DFT results

Crystal & Space group & System & Functional & Remark & Result \\
\hline
TaAlPb$_{2}$O$_{6}$ & Fm$\bar{3}$m, no. 225 & using the Ba$_{2}$AlTaO$_{6}$ cell parameters & r2SCAN+rVV10 & - & theoretical direct band gap 3.171 eV \\
ZrSc$_{2}$N$_{3}$ & Immm, no. 71 & - & DFT (r2SCAN) & - & wavenumber of the lowest-lying optical phonon at the Brillouin zone centre (negative if imaginary) 211.0 cm-1 \\
Pt$_{2}$HfS$_{4}$Se$_{2}$ & P$\bar{3}$m1, no. 164 & using the HfSn$_{2}$S$_{4}$Se$_{2}$ cell parameters & HSE12s & - & theoretical VBM–CBM gap 1.62 eV \\
RuCuIn & P4/nmm & - & DFT-PBEsol & - & heat of formation 0.08 eV per atom \\
TiBiTe2 & P-6m2 & - & hybrid DFT (HSE06) & - & theoretical VBM–CBM gap 0.00 eV \\
LaBa$_{2}$O$_{3}$F & P4/nmm, no. 129 & - & SevenNet-l3i5+D3(BJ) (machine-learned potential) & without LO-TO splitting & highest optical phonon frequency at Γ 526 cm-1 \\
Sr$_{2}$BaAs$_{2}$ & P$\bar{3}$m1, no. 164 & - & DFT (LDA) & - & theoretical VBM–CBM gap 1.23 eV \\
LaZrAs2 & R-3m & - & rMS-RPBEl & - & electronic DOS in a window of about ±0.2 eV centered on the Fermi energy 0.432 states/eV per atom; average band velocity magnitude at E$_{F}$ 5.657 10⁵ m/s \\
MnCd$_{2}$S$_{3}$ & P6$_{3}$mc, no. 186 & - & DFT (LDA) & not the ground state & theoretical VBM–CBM gap 0.18 eV \\
CuNiBa$_{2}$ & R3m, no. 160 & using the Ba$_{2}$PtCu cell parameters & optPBE-vdW & - & electronic DOS in a window of about ±0.2 eV centered on the Fermi energy 0.936 states/eV per atom; average band velocity magnitude at E$_{F}$ 3.003 10⁵ m/s \\
LuCo2Ge2 & I4/mmm & -1.5% uniaxial strain along [001] & DFT (r2SCAN) & - & average Poisson strain 0.490 % \\
NbTiC$_{2}$ & R3m, no. 160 & - & hybrid DFT (HSE06) & - & heat of formation -0.64 eV per atom \\
Zr$_{2}$CN & Pmmn, no. 59 & - & DFT (LDA) & - & heat of formation -1.61 eV per atom \\
scandium iodide & R$\bar{3}$, no. 148 & (0001) plane strained biaxially by +1.5% & DFT (LDA) & - & theoretical direct band gap 2.003 eV \\
Nb$_{4}$Ti$_{2}$CN$_{5}$ & P3m1, no. 156 & - & hybrid DFT (HSE06) & - & magnetic moment per atom 0.12 Bohr magnetons per atom \\
Al$_{9}$Ni$_{2}$Sr & P6/mmm, no. 191 & - & DFT-PBEsol & without LO-TO splitting & highest optical phonon frequency at Γ 458 cm-1 \\